compound & symmetry & system & method & result \\
\hline
OsSnO & #31 & +2.4% (001) biaxial strain & PBEsol & calculated band gap 0.42 eV \\
half-Heusler HfNiSi & - & +1.5% (001) biaxial strain & PBE0 & calculated minimum direct band gap 2.176 eV \\